Computed values

According to HSE06, RbK2LaF6 (R3) has a computed Eg^dir of 8.19 eV and a computed energy gap including spin-orbit interaction of 8.08 eV.
According to r2SCAN, FrPH4 (Cmcm) has a conduction-band effective mass of 0.86 m_e.